| crystal | case | method | remark | result |
|---|---|---|---|---|
| NH2/NH-terminated amorphous Si3N4 (4.3 NH2/nm², 4.3 NH/nm²) | reaction N-H* + MoCl5 → N-MoCl4* + HCl at a full inhibitor layer of 2,2,6,6-tetramethyl-3,5-heptanedione (enol) (bound by Hthd + NH2* → C11H19O2* + NH3; 1.7 per nm²), less one molecule per cell,, supercell area 1.16 nm², p_gas = 10 Pa | transition-state theory on rev-vdW-DF2//r²SCAN+rVV10 | not checked against measurements; its edge-sharing tetrahedra may be unusually reactive; one patch of a glass that a learned potential made; the reference layer relaxed to a lower form; the slab has a lower form; with estimated vibrations | E_a,des of the gaseous product at 400 °C (Arrhenius) 0.78 eV; lg(k_des/s⁻¹) for gaseous product desorption, T = 400 °C 10.2 |
| non-crystalline SiO2 with 4.1 surface OH groups per square nanometer | reaction O-H* + Zr(NMe2)4 → O-Zr(NMe2)3* + HNMe2 (Zr(NMe2)4 = tetrakis(dimethylamido)zirconium) at a full inhibitor layer of acetic acid (bound by AcOH + OH* → C2H3O2* + H2O; 3.4 per nm²), less one molecule per cell,, supercell area 1.45 nm², p_gas = 10 Pa | transition-state theory on HSE06-D3(BJ)//r²SCAN+rVV10 | not checked against measurements; one patch of a glass that a learned potential made; the slab has a lower form; with estimated vibrations | E_a,des of the gaseous product at 250 °C (Arrhenius) 0.61 eV; lg(k_des/s⁻¹) for gaseous product desorption, T = 250 °C 11.5 |